When AuBiO2 in P6_3/mmc, No. 194 is calculated with DFT-HSE06, the average volume per atom is 18 Å3/atom.
When ordered InGaSn0.5Ge0.5Se3 in Amm2, No. 38 (+2.25% biaxial strain in the (001) plane, other dimensions held) is calculated with DFT-r2SCAN, the average nearest-neighbor distance is 2.780 Å, the shortest bond length from In to its first coordination sphere is 2.852 Å and the maximum first-shell In–neighbour separation r_max is 3.202 Å.
We ran TM on TaNi2Si2 in I4/mmm and found that its electronic density of states near the Fermi level (within about 0.2 eV) is 0.481 states/eV per atom.
We ran DFT (LDA) on CaPbSn2O6 in P4/mmm, No. 123 and found that its calculated min. direct gap is 2.089 eV.
We ran HSEsol on AuAlSe2 in I-42d, No. 122 and found that its calculated min. direct gap is 0.998 eV and its reciprocal of the direction-averaged inverse hole effective mass is 0.287 mₑ.
When AsOFCl2 in P2_1/c, No. 14 is calculated with r2SCAN+D3(BJ), the D_calc is 2.698 g/cm^3, the average nearest-neighbor distance is 1.831 Å, the a-axis lattice constant is 9.531 Å, the unit cell dimension b is 5.653 Å, the cell length c is 9.274 Å and the β angle of the conventional unit cell is 117.0 °.
We ran DFT-HSE06 on ordered In0.25Ga0.375Al0.375N in P3m1, No. 156 and found that its calculated min. direct gap is 2.234 eV and its reciprocal of the direction-averaged inverse hole effective mass is 0.732 mₑ.
When V8Ag in I4/mmm, No. 139 is calculated with PBEsol+DMFT, the largest screened d-shell local moment in the paramagnetic phase is 0.268 μB, the maximum equal-time d-shell moment is 1.939 μB and the m*/m_band is 1.328.
When SbP3Se6 in P2_1/m, No. 11 is calculated with r2SCAN+D3(BJ), the D_calc is 4.691 g/cm^3, the average nearest-neighbor distance is 2.398 Å, the a-axis lattice constant is 11.48 Å, the unit cell dimension b is 3.689 Å, the cell length c is 12.05 Å and the β angle of the conventional unit cell is 107.3 °.
When Ni3Au2AgGe2 in Amm2, No. 38 is calculated with DFT-PBEsol, the average volume per atom is 14 Å3/atom.
When α-iron disilicide is calculated with MACE-MPA-0 (machine-learned potential), the formation enthalpy is -0.4 eV/atom. Measurements on FeSi2 (P4/mmm) find a formation enthalpy of -77.8 kJ/mol, or -0.269 eV/atom (tetragonal).
When WMo2S2Te4 in P3m1, No. 156 is calculated with DFT-r2SCAN (remark: doubtful: it includes the strain energy of another functional's geometry), the formation enthalpy is -0.4 eV/atom.